alpha-Al2O3 (R-3c), Zr on Al's site, charge -1, spin 1, about C3 symmetry, nucleus: Al with 6 O at 1.81 to 1.99 Å, 3.63 Å from the atom with the most spin, mean of 3 alike / HSE06 hybrid DFT (remark: the isotropic part lacks core polarization) / isotropic component of the aluminum-27 hyperfine interaction: 11.3 MHz / ²⁷Al anisotropic hyperfine constant b (A∥ = a + 2b): 0.61 MHz